S vacancy in free-standing monolayer 2H-MoS<sub>2</sub> under 2% biaxial tensile strain by dielectric-dependent range-separated hybrid r²SCAN (remark: such values missed their lab check) -> (−1/0) level relative to the valence band maximum 1.72 eV, (−1/0) level's depth below the conduction band minimum 0.52 eV, Fermi-level position of the 0/-1 charge-state transition, with the vacuum level as zero -4.79 eV